First-principles data

Crystal; Space group; Theory; net magnetization [μ_B/atom]
AgFe(SeO4)2; #12; r2SCAN+U; 0.00